SevenNet-l3i5 (machine-learned potential) gives La4PS3 [#139] a G_VRH of 33.71 GPa, an E_VRH of 88.48 GPa, an elastic stiffness coefficient c11 of 174.4 GPa, an elastic stiffness coefficient c12 of 33.88 GPa, an elastic stiffness coefficient c13 of 31.47 GPa and an elastic stiffness coefficient c33 of 165.9 GPa.

DFT (r2SCAN) gives the (010) Pd2WNbSi2 surface [#11] (5.5 Å thin film) a DOS within ~0.2 eV of E_F of 0.689 states/eV per atom.